PBEsol gives InAl3P4 (I-42m) a mh* (harmonic average over directions) of 0.312 m_0, a polycrystalline shear modulus in the Voigt-Reuss-Hill approximation of 41.98 GPa, a Hill-averaged Young's modulus of 107.5 GPa, an elastic stiffness constant C11 of 119.6 GPa and an elastic stiffness constant C12 of 62.98 GPa.